Calculated properties

## Sr2Pd4Ga3Ge in P-4m2
r2SCAN meta-GGA results
unscreened plasma energy of free electrons: 4.65 eV
least unscreened plasma energy over polarisations: 3.17 eV
lowest plasmon: 11.83 eV
plasmonic quality −ε1/ε2 at 633 nm: 1.3
sunlight absorbed by an opaque piece: 28 %
daylight through a 10 nm film: 41 %

## NiAs-type palladium monotelluride
r2SCAN meta-GGA results
unscreened plasma energy of free electrons: 5.72 eV
least unscreened plasma energy over polarisations: 5.14 eV
plasmonic quality −ε1/ε2 at 633 nm: 1.2
sunlight absorbed by an opaque piece: 25 %
daylight through a 10 nm film: 37 %
mean interband ε2 from 800 to 2500 nm: 42

## orthorhombic Fe1 Zn1 Zr1 in Imma
r2SCAN meta-GGA results
unscreened plasma energy of free electrons: 3.88 eV
least unscreened plasma energy over polarisations: 3.49 eV
lowest plasmon: 15.71 eV
plasmonic quality −ε1/ε2 at 633 nm: 0.04
sunlight absorbed by an opaque piece: 41 %
daylight through a 10 nm film: 24 %

## hexagonal Hf6 Sb2 Ti1 in P-62m
r2SCAN meta-GGA results
unscreened plasma energy of free electrons: 1.31 eV
least unscreened plasma energy over polarisations: 1.16 eV
lowest plasmon: 17.91 eV
sunlight absorbed by an opaque piece: 44 %
daylight through a 10 nm film: 20 %
width of hyperbolic range: 0.00 eV

## rhombohedral Ni3 Zr1 in R-3m
r2SCAN meta-GGA results
unscreened plasma energy of free electrons: 2.38 eV
least unscreened plasma energy over polarisations: 2.23 eV
lowest plasmon: 9.81 eV
sunlight absorbed by an opaque piece: 40 %
daylight through a 10 nm film: 10 %
width of hyperbolic range: 0.00 eV

## Y2In3Ge3 in Pmmm
r2SCAN meta-GGA results
unscreened plasma energy of free electrons: 6.67 eV
least unscreened plasma energy over polarisations: 6.28 eV
lowest plasmon: 13.64 eV
plasmonic quality −ε1/ε2 at 633 nm: 0.64
sunlight absorbed by an opaque piece: 26 %
daylight through a 10 nm film: 18 %

## tetragonal Bi4 Cu1 La2 in P-4m2
r²SCAN+rVV10 results
unscreened plasma energy of free electrons: 4.87 eV
least unscreened plasma energy over polarisations: 1.84 eV
lowest plasmon: 12.84 eV
sunlight absorbed by an opaque piece: 44 %
daylight through a 10 nm film: 35 %
width of hyperbolic range: 0.21 eV

## monoclinic Au3 Ca3 Ga8 in C2/m
r2SCAN meta-GGA results
unscreened plasma energy of free electrons: 4.10 eV
least unscreened plasma energy over polarisations: 3.53 eV
lowest plasmon: 13.33 eV
plasmonic quality −ε1/ε2 at 633 nm: 0.46
sunlight absorbed by an opaque piece: 33 %
daylight through a 10 nm film: 21 %

## tetragonal B2 C1 Er1 Rh2 in I4/mmm
r2SCAN meta-GGA results
unscreened plasma energy of free electrons: 4.77 eV
least unscreened plasma energy over polarisations: 4.42 eV
lowest plasmon: 14.75 eV
sunlight absorbed by an opaque piece: 45 %
daylight through a 10 nm film: 25 %
width of hyperbolic range: 0.00 eV

## hexagonal Al1 Au1 C2 Hf4 in P-6m2
r2SCAN meta-GGA results
unscreened plasma energy of free electrons: 4.13 eV
least unscreened plasma energy over polarisations: 2.53 eV
lowest plasmon: 16.54 eV
sunlight absorbed by an opaque piece: 47 %
daylight through a 10 nm film: 34 %
width of hyperbolic range: 0.00 eV

## tetragonal Ba2 O4 Sb1 in I4/mmm
r2SCAN meta-GGA results
unscreened plasma energy of free electrons: 2.99 eV
least unscreened plasma energy over polarisations: 0.20 eV
lowest plasmon: 1.79 eV
interband onset: 4.32 eV
width of clear window above plasmon: 2.53 eV
sunlight absorbed by an opaque piece: 64 %

## Ir2Sn3 in P63/mmc
r2SCAN meta-GGA results
unscreened plasma energy of free electrons: 5.18 eV
least unscreened plasma energy over polarisations: 3.23 eV
lowest plasmon: 16.47 eV
sunlight absorbed by an opaque piece: 44 %
daylight through a 10 nm film: 30 %
width of hyperbolic range: 0.00 eV

## monoclinic As4 La3 Pd7 in C2/m
r2SCAN meta-GGA results
unscreened plasma energy of free electrons: 2.35 eV
least unscreened plasma energy over polarisations: 1.54 eV
lowest plasmon: 13.10 eV
sunlight absorbed by an opaque piece: 51 %
daylight through a 10 nm film: 29 %
width of hyperbolic range: 0.00 eV

## tetragonal Hf1 P1 Pt5 in P4/mmm
r2SCAN meta-GGA results
unscreened plasma energy of free electrons: 3.29 eV
least unscreened plasma energy over polarisations: 3.03 eV
lowest plasmon: 17.02 eV
sunlight absorbed by an opaque piece: 46 %
daylight through a 10 nm film: 17 %
width of hyperbolic range: 0.00 eV

## orthorhombic In1 Pt1 Sc1 in Pnma
r2SCAN meta-GGA results
unscreened plasma energy of free electrons: 3.58 eV
least unscreened plasma energy over polarisations: 3.04 eV
lowest plasmon: 12.17 eV
sunlight absorbed by an opaque piece: 43 %
daylight through a 10 nm film: 26 %
width of hyperbolic range: 0.00 eV

## La2YScO in P4/mmm
r²SCAN+rVV10 results
unscreened plasma energy of free electrons: 3.89 eV
least unscreened plasma energy over polarisations: 3.71 eV
lowest plasmon: 8.24 eV
plasmonic quality −ε1/ε2 at 633 nm: 0.37
sunlight absorbed by an opaque piece: 37 %
daylight through a 10 nm film: 28 %